Computed values

Formula	Symmetry	System	Method	Remark	Substitution energy E_sub [eV]
CuAl2-type Ta2Ni	I4/mcm	Fe substituting for Ni, 1 in 8	MS0	doubtful: it includes the strain energy of another functional's geometry	0.42